Calculated properties

Formula, Functional, Remark, Result
ilmenite-type CaSnO3(01-12) on a CdGeAs2(100) substrate, r2SCAN+rVV10 with HSE06 band edges, -, E_v(CaSnO3) - E_v(CdGeAs2) -3.39 eV; E_c(CaSnO3) - E_c(CdGeAs2) 0.961 eV
"Fddd Sc2S3(001) on Fd-3m Si(100), fit 2", r2SCAN+rVV10 with HSE06 band edges, -, E_v(Sc2S3) - E_v(Si) -0.958 eV; E_c(Sc2S3) - E_c(Si) -0.142 eV
AlN(10-10) on a RbLuS2(10-11) substrate, r2SCAN+rVV10 with HSE06 band edges, -, E_v(AlN) - E_v(RbLuS2) -0.333 eV; E_c(AlN) - E_c(RbLuS2) 2.08 eV
InTaO4(010) on a MgTa2O6(101) substrate, r2SCAN+rVV10 with HSE06 band edges, -, E_v(InTaO4) - E_v(MgTa2O6) 0.420 eV; E_c(InTaO4) - E_c(MgTa2O6) 1.33 eV
LiI(100) on a PrSF(001) substrate, r2SCAN+rVV10 with HSE06 band edges, 4f levels left out, E_v(LiI) - E_v(PrSF) 0.699 eV; E_c(LiI) - E_c(PrSF) 3.59 eV
Pnma Sr3SiO(010) on Pnma SrCaSn(100), r2SCAN+rVV10 with HSE06 band edges, -, E_v(Sr3SiO) - E_v(SrCaSn) 0.403 eV; E_c(Sr3SiO) - E_c(SrCaSn) 0.468 eV
Fdd2 Sr3P4(010) on Fddd BaAu2P4(111), r2SCAN+rVV10 with HSE06 band edges, -, E_v(Sr3P4) - E_v(BaAu2P4) -0.367 eV; E_c(Sr3P4) - E_c(BaAu2P4) 0.367 eV
"PbI2(0001) [4H polytype] on a MgF2(101) substrate, lattice match 2", r2SCAN+rVV10 with HSE06 band edges, -, E_v(PbI2) - E_v(MgF2) 3.94 eV; E_c(PbI2) - E_c(MgF2) -3.49 eV